rhombohedral Bi2SrO4 (R-3m, No. 166) was studied in HSE06+D3, where its conduction-band effective mass equals 1.70 m0.
Within rev-vdW-DF2, monoclinic In6TeS3Se2 (Cm, No. 8) is found to have a conduction-band effective mass of 0.08 m0.